DFT results

Task: estimate the r2SCAN meta-GGA result for Mg₂Ta₂O₅ (space group P3̄m1).
Answer: total magnetic moment per atom 0.00 μ_B/atom

Task: estimate the r2SCAN meta-GGA result for Ti₃B₂ (space group C2/m).
Answer: total magnetic moment per atom 0.00 μ_B/atom

Task: estimate the r2SCAN meta-GGA result for MnTaN (space group P4/nmm).
Answer: total magnetic moment per atom 0.00 μ_B/atom

Task: estimate the r2SCAN meta-GGA result for Lu4O5 (space group C2).
Answer: total magnetic moment per atom 0.00 μ_B/atom

Q: What does r2SCAN-L give for Ba₂Pd₃Ge (space group R3̄m)?
A: The total magnetic moment per atom is 0.00 μ_B/atom.

Q: What does r2SCAN meta-GGA give for Ni₃Cu₃Te (space group C2/m) (remark: the magnetic order is undecided)?
A: The total magnetic moment per atom is 0.09 μ_B/atom.

Task: estimate the r2SCAN meta-GGA result for CaBe(CO₃)₂ (space group Pc).
Answer: total magnetic moment per atom 0.00 μ_B/atom

Q: What does r2SCAN meta-GGA give for Mg₂Rh₅AlB₂ (space group P4/mbm)?
A: The total magnetic moment per atom is 0.00 μ_B/atom.